compound, space group, case, method, remark, result, measured
Na3LiB4C4, P-6m2, -, SCAN+rVV10, -, volume per atom 9.0 Å3/atom, -
C2 Ni1 Pd5, C2, -, r²SCAN, -, volume per atom 12.6 Å3/atom, -
Cu3 Mo4, Fmmm, -, HSE06, -, density of states N(E) averaged over approximately E_F ± 0.2 eV 0.563 states/eV per atom, -
Cu1 V3, Cmmm, -, r²SCAN, -, volume per atom 12.8 Å3/atom, -
Fe1 Mn1, P-6m2, "P-6m2-ordered, unlike-pair fraction 64%", MEAM (force field), -, volume per atom 12.3 Å3/atom, -
N7 Ru3 Ti2 Zr2, R3m, "(0001) biaxial strain, ε = -0.5%", PET-MAD-S 1.6 (machine-learned potential), -, volume per atom 10.2 Å3/atom, -
LiVTe2, P63/mmc, -, r²SCAN, -, Debye temperature (elastic) 281.9 K, -
Ga1 Hf1 Ni1 Pd1, F-43m, -, MS-B86bl, -, volume per atom 14.9 Å3/atom, -
titanite-type CaGe2O5, C2/c, -, AK13, doubtful, hole effective mass (harmonic mean over directions) 3.120 mₑ, -
Co1 Ni3 Si4 V4, Pmm2, -, SevenNet-0 (machine-learned potential), -, lowest zone-center optical phonon frequency (negative if imaginary) -61.42 cm⁻¹, -
paraelectric lithium niobate, -, -, r²SCAN, -, calculated E_gap 2.97 eV, LiNbO3 (R3c): optical gap 3.79 eV
Ag1 Cd1 Ga1 Se1 Te2, Cc, "(100) biaxial strain, ε = +3%", r²SCAN, -, total energy per atom referenced to zero strain 13.23 meV atom⁻¹; mean in-plane stress (negative in compression) 2.356 GPa, -